DFT results

We ran BLYP on Ti substituting for V (site 2 of 2) in V2WMoSi8 (P2/m) (1 in 4) (remark: doubtful: it includes the strain energy of another functional's geometry) and found that its substitution energy is -0.07 eV.

We ran PBEsol on W substituting for Co in Co2FeAl (Fm-3m) (1 in 16) and found that its substitution energy is 1.70 eV.

When Cl substituting for S (site 3 of 3) in Zn5S3Te2 (R3m) (1 in 12) is calculated with PBEsol, the substitution energy is 1.23 eV.

When the F_N defect in CuPN2 (I-42d) (1 of 16 replaced) is calculated with PET-MAD-S 1.6 (machine-learned potential), the substitution energy is 0.16 eV.

When the Cd_Pd defect (5-fold site) in Ba2PtPd3Ga4 (C222) (1 of 9 replaced) is calculated with r²SCAN-L (remark: doubtful: it includes the strain energy of another functional's geometry), the substitution energy is 0.89 eV.

We ran HSE06 on the Se_S defect (next to 1 Cd and 3 Hg) in MgCdHg3S5 (R3m) (1 of 20 replaced) and found that its substitution energy is -0.02 eV.

When the Ge_As defect (site 2 of 5) in In2Ga2BAs5 (Cm) (1 of 15 replaced) is calculated with vdW-DF3-opt1 (remark: doubtful: it includes the strain energy of another functional's geometry), the substitution energy is 0.75 eV.

When the P_Se defect (site 3 of 3) in Cd2Hg3Se3Te2 (Cm) (1 of 9 replaced) is calculated with PBEsol, the substitution energy is 1.14 eV.